Computed values

1. Pd3Ag4 (Immm), (010) surface, 9.9 Å film: MS-PBEl calculated bandgap energy 0.00 eV